DFT results

With r²SCAN, we obtain for Pb2FeNbO6 [P4/mmm, tetragonal] (at the lattice parameters of Ba2FeNbO6) an electronic DOS in a window of about ±0.2 eV centered on the Fermi energy of 0.102 states/eV per atom, a spin polarization ratio near the Fermi energy of -59.28 % and a highest spin moment of any atom of 4.072 Bohr magnetons. In experiments on unstrained PbFe0.5Nb0.5O3 (alloy, rhombohedral perovskite, R3), the ordered moment is 0.8 μB (polycrystal, for Fe, 77 K, neutron diffraction).